First-principles data

Formula	Symmetry	System	Functional	Result
ScRh4Ga3	R-3m	-	SCAN+rVV10	density of states within about 0.4 eV of the Fermi energy 0.311 states/eV per atom
CaYPd6	P4/mmm	-	r2SCAN+SOC	density of states within about 0.4 eV of the Fermi energy 0.662 states/eV per atom
HfIr3B4	P63/m	-	MS1	density of states within about 0.4 eV of the Fermi energy 0.238 states/eV per atom
NbRu5NiAl5	I-4m2	neutral interstitial nitrogen (N_i), supercell of 24 atoms	DFT-PBEsol	density of states within about 0.4 eV of the Fermi energy 0.274 states/eV per atom
Sr2Pd4CuSn3	P-4m2	-	HSEsol	density of states within about 0.4 eV of the Fermi energy 0.418 states/eV per atom
Zr2Ta3C5	R-3m	-	DFT-r2SCAN	density of states within about 0.4 eV of the Fermi energy 0.264 states/eV per atom
ordered ScIn0.8Ga0.2	P4/mmm	neutral scandium antisite on the gallium site (Sc_Ga), supercell of 40 atoms	DFT-r2SCAN	density of states within about 0.4 eV of the Fermi energy 0.847 states/eV per atom
In5Se6	C2/m	-	TM	density of states within about 0.4 eV of the Fermi energy 0.238 states/eV per atom
Ni4Cu3Al	Pmm2	-	DFT-HSE06	density of states within about 0.4 eV of the Fermi energy 0.467 states/eV per atom
Hf3Si2	P4/mbm	antimony on the silicon site (Sb_Si), 1-in-12 replacement	r2SCAN-L	density of states within about 0.4 eV of the Fermi energy 0.624 states/eV per atom
HfFe5	F-43m	scandium on the hafnium site (Sc_Hf), 1-in-4 replacement	DFT-r2SCAN	density of states within about 0.4 eV of the Fermi energy 0.393 states/eV per atom; spin polarization P close to the Fermi level -12.86 %; total magnetization of the cell 46.43 μ_B; maximum atom-resolved spin moment 3.000 μ_B
layered perovskite Sr2RuO4	I4/mmm	Bi substituting for Ru, 1 in 5	DFT-PBEsol	density of states within about 0.4 eV of the Fermi energy 0.417 states/eV per atom